Simulation summary

Crystal	Symmetry	Method	Result
YSn₃S₆	P2₁/m	r2SCAN meta-GGA	volume 24.3 Å³ per atom
Ag₃OsBr₆Cl₂	C2/m	r2SCAN+rVV10	states at the Fermi level 0.13 per eV per atom